When the Mg_Si–Ti_Si complex in beta-trisilicon tetranitride (P6_3/m) (C1-symmetric defect with net charge -1) is calculated with RPBE at r2SCAN's lattice, the mean distance from Mg to 3 N neighbours (for the defect's Mg) is 1.932 Å.

When MoO2Cl2* → MoOCl2* + O* on Mo(321) already carrying 5.4 × 10¹⁴ Si adatoms/cm² (1.11 nm² surface supercell) is calculated with r2SCAN+rVV10//rev-vdW-DF2 (remark: the same calculation in rev-vdW-DF2 missed its lab check on clean surfaces' barriers; it may split as it lands), the activation barrier from the adsorbed reactant is 0.42 eV.